First-principles data

RPBE on PBEsol geometries run on Ta [Im-3m], Y on Ta's site at the 1/2⟨111⟩ edge dislocation, Burgers vector 1/2⟨111⟩, line along ⟨112⟩, glide plane (110), one defect per 8.0 Å of line (remark: the same calculation in r2SCAN missed its lab check) finished: binding energy to the dislocation (positive if they attract) = 1.19 eV
dielectric-dependent r2SCAN hybrid on r2SCAN geometries run on Si [Fd-3m], S on Si's site at the Frank partial of interstitial type, Burgers vector 1/3⟨111⟩, line along ⟨110⟩, fault plane (111), core structure: 5/7 ring, with every atom fourfold, one defect per 15.4 Å of line (remark: the same calculation in r2SCAN missed its lab check) finished: binding energy to the dislocation (positive if they attract, Fermi level at mid-gap, charge 0 at the core and +1 in the bulk) = 1.57 eV
HSE06 on r2SCAN geometries run on InP [F-43m], S on P's site at the In core of the perfect 60° dislocation, Burgers vector 1/2⟨110⟩, line along ⟨110⟩, glide plane (111), core structure: glide set, with a 5/7 ring and a single period, one defect per 16.7 Å of line (remark: the same calculation in r2SCAN missed its lab check in Si; includes the potential of a charged line, which depends on the cell) finished: binding energy to the dislocation (positive if they attract, charge +1) = 0.18 eV
r²SCAN run on CSi [P6_3mc], Ge on Si's site at the threading edge (a-type) dislocation, 4H polytype, Burgers vector 1/3⟨11-20⟩, line along [0001], glide plane (1-100), lowest core structure found, one defect per 10.1 Å of line (remark: this method missed its lab check in Si; may not be converged with the cell's size; a better reconstructed core would probably bind less) finished: binding energy to the dislocation (positive if they attract, charge 0) = 0.62 eV
HSE06 on r2SCAN geometries run on AsGa [F-43m], Al on Ga's site at the As core of the 30° Shockley partial, Burgers vector 1/6⟨112⟩, line along ⟨110⟩, glide plane (111), core structure: glide set, with its core atoms paired along the line, one defect per 16.0 Å of line (remark: the same calculation in r2SCAN missed its lab check in Si) finished: binding energy to the dislocation (positive if they attract, Fermi level 0.12 eV above the valence band) = 0.01 eV, binding energy to the dislocation (positive if they attract, Fermi level 0.93 eV above the valence band) = 0.04 eV
r²SCAN run on GaP [F-43m], Si on P's site at the P core of the Lomer edge dislocation, Burgers vector 1/2⟨110⟩, line along ⟨110⟩, glide plane (001), core structure: 5/7 ring, one defect per 15.4 Å of line (remark: this method missed its lab check in Si; includes the potential of a charged line, which depends on the cell; the crystal between the cell's cores is strongly sheared) finished: binding energy to the dislocation (positive if they attract, Fermi level 0.34 eV above the valence band) = 0.98 eV, binding energy to the dislocation (positive if they attract, Fermi level 1.14 eV above the valence band) = 0.98 eV
GGA-PBEsol run on Au [Fm-3m], Ag on Au's site at the 1/2⟨110⟩ 60° dislocation, Burgers vector 1/2⟨110⟩, line along ⟨110⟩, glide plane (111), one defect per 8.7 Å of line (remark: the same calculation in r2SCAN missed its lab check in other metals; only the best place tried, as it's hardly bound or is repelled) finished: binding energy to the dislocation (positive if they attract) = 0.01 eV
GGA-PBEsol run on Nb [Im-3m], V on Nb's site at the 1/2⟨111⟩ screw dislocation, Burgers vector 1/2⟨111⟩, line along ⟨111⟩, one defect per 8.5 Å of line (remark: the same calculation in r2SCAN missed its lab check in other metals) finished: binding energy to the dislocation (positive if they attract) = 0.04 eV
HSE06 on r2SCAN geometries run on AlAs [F-43m], In on Al's site at the As core of the 30° Shockley partial, Burgers vector 1/6⟨112⟩, line along ⟨110⟩, glide plane (111), core structure: glide set, with its core atoms paired along the line, one defect per 16.1 Å of line (remark: the same calculation in r2SCAN missed its lab check in Si) finished: binding energy to the dislocation (positive if they attract, Fermi level 0.68 eV above the valence band) = 0.19 eV, binding energy to the dislocation (positive if they attract, Fermi level 1.34 eV above the valence band) = 0.21 eV
HSE06 on r2SCAN geometries run on Ge [Fd-3m], Pt on Ge's site at the 90° Shockley partial, Burgers vector 1/6⟨112⟩, line along ⟨110⟩, glide plane (111), core structure: glide set, with the single-period reconstruction, one defect per 16.1 Å of line (remark: the same calculation in r2SCAN missed its lab check in Si; the clean core has a lower form, which was corrected for; an electronic state is unsure) finished: binding energy to the dislocation (positive if they attract, Fermi level 0.04 eV above the valence band) = 1.33 eV, binding energy to the dislocation (positive if they attract, Fermi level 0.61 eV above the valence band) = 1.41 eV
r²SCAN run on C [Fd-3m], interstitial B at the 90° Shockley partial, Burgers vector 1/6⟨112⟩, line along ⟨110⟩, glide plane (111), core structure: glide set, with the double-period reconstruction, one defect per 10.1 Å of line (remark: this method missed its lab check in Si) finished: binding energy to the dislocation (positive if they attract, Fermi level 0.01 eV above the valence band) = 7.12 eV, binding energy to the dislocation (positive if they attract, Fermi level 3.88 eV above the valence band) = 7.46 eV
r2SCAN on PBEsol geometries run on Zr [P6_3/mmc], Co on Zr's site at the prismatic ⟨a⟩ edge dislocation, Burgers vector 1/3⟨11-20⟩, line along [0001], glide plane (1-100), one defect per 10.2 Å of line (remark: this method missed its lab check in other metals) finished: binding energy to the dislocation (positive if they attract) = 1.42 eV
dielectric-dependent r2SCAN hybrid on r2SCAN geometries run on AlN [P6_3mc], interstitial Mg at the threading mixed (a+c) dislocation, Burgers vector 1/3⟨11-23⟩, line along [0001], glide plane (1-100), lowest core structure found, one defect per 10.0 Å of line (remark: the same calculation in r2SCAN missed its lab check in Si; the core shifts or is rebuilt, so it depends on the defects' spacing; may not be converged with the cell's size) finished: binding energy to the dislocation (positive if they attract, Fermi level at mid-gap, charge 0 at the core and +2 in the bulk) = 5.75 eV
HSE06 on r2SCAN geometries run on AlSb [F-43m], Zn on Al's site at the Sb core of the 30° Shockley partial, Burgers vector 1/6⟨112⟩, line along ⟨110⟩, glide plane (111), core structure: glide set, with its core atoms paired along the line, one defect per 17.5 Å of line (remark: the same calculation in r2SCAN missed its lab check in Si; includes the potential of a charged line, which depends on the cell) finished: binding energy to the dislocation (positive if they attract, charge -1) = 0.33 eV
r²SCAN run on SZn [F-43m], Cu on Zn's site at the S core of the 30° Shockley partial, Burgers vector 1/6⟨112⟩, line along ⟨110⟩, glide plane (111), core structure: glide set, unreconstructed, one defect per 15.2 Å of line (remark: this method missed its lab check in Si; includes the potential of a charged line, which depends on the cell) finished: binding energy to the dislocation (positive if they attract, Fermi level 0.99 eV above the valence band) = 0.23 eV, binding energy to the dislocation (positive if they attract, Fermi level 2.47 eV above the valence band) = -0.30 eV